Formula	Symmetry	System	Method	Remark	Result	observed
β-Si3N4(0001) with 6.0 NH2 and 6.0 NH per nm²	-	etch step (*N)SiF3 + H2O(g) + H2O(g) → *NH + H2O(g) + SiF3(OH)(g) (H2O breaking the last Si-N back bond, with a second H2O as the proton's relay; once the site has reacted with 2 HF; the site also has a dative bond), 1.50 nm² cell	ωB97M-V//r2SCAN+rVV10	r2SCAN+rVV10 missed its lab check on barriers; a higher saddle may lie on the way; other bonds change too; the reference surface relaxed to a lower form	activation barrier relative to the adsorbed state 1.20 eV; transition state energy with respect to the separated reactants 0.12 eV	-
interstitial hydrogen in amorphous InGaZnO4 quenched at 3 K/ps	-	charge -1, with H bonded to Zn at 1.82 Å, In at 2.01 Å, In at 2.37 Å, and 2.34 Å from the nearest O	r²SCAN	a learned potential made the glass; this method's wavenumbers just missed their lab check	top harmonic frequency among the H vibrations 1323 cm-1; Bader charge of the hydrogen atom -0.50 e	-
hydroxyl-covered monoclinic ZrO2(-111) with 4.5 bridged OH groups per nm²	-	band of the rock of CH3 bonded to Si (the highest in wavenumber of 3 such; 3 modes per cell) at the reacting site after the step O-H* + SiMe3(NMe2) → O-SiMe3* + HNMe2, 1.3 nm² cell	GGA-PBEsol	such values missed their lab check in r2SCAN+rVV10; the product may have lower forms	intensity-weighted average harmonic wavenumber 827 cm-1	-
a-HfO2 (6.7 OH/nm²)	-	reaction O-H* + HfCp(OMe)3 → O-Hf(C5H5)(OMe)2* + MeOH (HfCp(OMe)3 = (cyclopentadienyl)trimethoxohafnium) at a full inhibitor layer of bis(dimethylamino)dimethylsilane (bound by SiMe2(NMe2)2 + H* → SiC4H12N* + C2H7N; 1.7 per nm²), less one molecule per cell,, 1.19 nm² cell, gas at 10 Pa	transition-state theory on HSE06-D3(BJ)//r2SCAN+rVV10	not checked against measurements; one patch of a glass that a learned potential made; with estimated vibrations	Arrhenius activation energy of the reaction from the adsorbed state at 250 °C 0.41 eV; decadic logarithm of the rate coefficient in s⁻¹ for reaction out of the adsorbed state at 250 °C 9.2; log kb (base 10, backward reaction, s⁻¹) at 250 °C 13.0; log10 of the reactive uptake coefficient at 250 °C 0.0	-
Rh(111) with 4.0 F/nm² on the terrace	-	etch step *RhF2 + *F → RhF3(g) (the Rh is an adatom, and takes F from the terrace), 0.99 nm² cell	r2SCAN+rVV10	not checked against measurements; r2SCAN+rVV10's magnetism here may be an artefact; the open-shell product is less sure	desorption energy (E_des) of the gas-phase product 3.67 eV; negative of the adsorption energy of the gaseous product in its most stable adsorbed form found 3.87 eV	-
In-Ga-Zn oxide (amorphous, 1:4:1 metal atomic ratio)	-	Ga atom (neighbours O at 1.85, 1.85, 1.89 and 1.89 Å; nearest metal Ga at 2.98 Å; 2.15 Å from the defect) at an O vacancy (charge +2; the missing O was bonded to 1 In and 2 Ga; nearest metals Ga at 1.7 Å, Ga at 2.1 Å, In at 2.8 Å, Zn at 3.0 Å and Ga at 3.4 Å)	HSE06 ΔSCF on r2SCAN geometries	not checked against measurements; a learned potential made the glass; without the cell's charged background, about 0.2 eV higher per unit of positive charge	core-electron binding energy shift ΔCEBE of Ga 2p from the Ga mean in the defect-free film 0.73 eV	-
B–O cleavage of [B(OH)3-OSiH3]⁻(aq) by OH⁻(aq) (borosilicate glass cluster model)	-	3 further explicit waters, etchant at 1 mol/L, dissociative path	ωB97M-V/SMD//B3LYP-D4	this method missed its lab check; continuum solvation is poor at so high a charge	gas-phase electronic component of the free-energy barrier at 25 °C 227.3 kJ mol⁻¹; solvation part of ΔG_act (continuum model, T = 25 °C) -230.7 kJ mol⁻¹; zero-point correction to the Gibbs free energy barrier at 25 °C 9.5 kJ mol⁻¹; thermal enthalpy contribution to the Gibbs free energy of activation at 25 °C -2.4 kJ mol⁻¹; -TΔS term in the Gibbs free energy barrier at 25 °C 55.2 kJ mol⁻¹	-
N-adsorbed Cu(110) (θ = 8.4 N/nm², initially adsorbate-free surface)	-	reaction N(g) → N(surface), 0.72 nm² cell	r2SCAN+rVV10	this method missed its lab check; a rebuilt layer, which a real surface needn't reach	integral reaction energy at this coverage, averaged from zero coverage -4.40 eV	-
reaction Si(CH3)3(OC(CF3)(CHC(CF3)(O)))* → hfac* + Si(CH3)3* on Ir(111)	-	hfac: hexafluoroacetylacetonate	harmonic transition-state theory on optB88-vdW//rev-vdW-DF2	the same calculation in rev-vdW-DF2 missed its lab check on barriers	log10 k_fwd (s⁻¹) at 200 °C -0.2; log10 k_fwd (s⁻¹) at 300 °C 2.0; log10 k_fwd (s⁻¹) at 400 °C 3.6; base-10 logarithm of the per-site reverse rate constant in s⁻¹ at 300 °C and unit coverages 2.2; log10 of the probability of reaction per surface impingement from the gas at 300 °C -0.4	-
zinc-blende gallium arsenide	#216	Pb substituting for Ga (Pb(Ga))	DD-RSH-CAM	spin-orbit coupling matters here, and is left out; a charge may not be stable; this method missed its lab check	(+1/0) charge transition level above the VBM 1.40 eV; (+1/0) charge transition level below the CBM 0.17 eV; (0/-1) charge transition level above the VBM 1.55 eV; (0/-1) charge transition level below the CBM 0.02 eV	GaAs (F-43m): defect level below the conduction band 0.00577 eV (for Pb, donor), defect level below the conduction band 0.0058 eV (for Pb, donor), defect level above the valence band 0.12 eV (for Pb, simple acceptor)
In-Ga-Zn oxide (amorphous, 1:1:2 metal atomic ratio)	-	O atom (bonded to 1 Ga and 3 Zn; 3.35 Å from the defect) at an O vacancy holding one H (charge +1; as H on metal; the missing O was bonded to 1 In and 2 Zn; nearest metals Zn at 1.8 Å, In at 2.0 Å, Zn at 2.8 Å, Zn at 2.9 Å and Zn at 3.0 Å)	LAK on r2SCAN geometries	such values missed their lab check; a learned potential made the glass	electric quadrupole coupling constant C_Q of the O-17 nucleus 2.83 MHz	-
3C-silicon carbide	-	Na substituting for Si (Na(Si)), neutral, 3 unpaired electrons, 1e20 defects/cm³	HSE06 (partly with r2SCAN force constants) + T-matrix and Boltzmann transport	the same calculation in r2SCAN missed its lab check; leaves out scattering by the defect's spin or reorientation; may not be converged in the phonon mesh; the change in the bonds probably reaches beyond the atoms calculated; from a small supercell, whose images affect the defect strongly	lattice thermal conductivity reduction at 300 K 59 %; defect-induced thermal resistivity at 300 K 2.6 m K/kW	-
aqueous-phase ligand substitution [Cu(H2O)6]²⁺ + HO2⁻ → [Cu(HO2)(H2O)4]⁺ + 2 H2O	-	ligand, in any protonation state: peroxide	r2SCAN-D4/SMD//B3LYP-D4 with 12 explicit outer waters	the same calculation in ωB97M-V/SMD missed its lab check; the method's mean absolute error on like measurements is 1.9 log units	log K for binding at 25 °C 9.4	-
RhAl	Pm-3m	interstitial N, most stable site, N taken from N2 gas	RPBE on rescaled r2SCAN geometries	not checked against measurements	energy of solution ΔE_sol (ZPE not included) 3.06 eV; heat of solution with the ZPE correction calculated in r2SCAN 3.08 eV	-
P21/c monoclinic phase of Hf0.5Zr0.5O2 with Sr dopants at 6.25% of cation sites and charge-neutralizing O vacancies at 3.12% of sites	-	clamped to the polar phase's (001) plane at -2% biaxial strain, in its own lowest orientation, one quasi-random Hf15Zr15Sr2O62 cell	GGA-PBEsol	not checked against measurements	shortest edge length of the pseudo-cubic unit cell 4.939 Å; intermediate pseudo-cubic cell parameter 5.160 Å; longest edge of the pseudocubic cell 5.374 Å	-
F on O's site in amorphous In-Ga-Zn oxide (In:Ga:Zn = 2:1:3)	-	at an O site originally bonded to Ga at 1.86 Å, Zn at 1.99 Å, Zn at 2.07 Å, In at 2.24 Å	HSE06 (relaxed in HSE06)	a learned potential made the glass; not checked against measurements; one site in one model	(+1/-1) charge transition level below the CBM -0.58 eV	-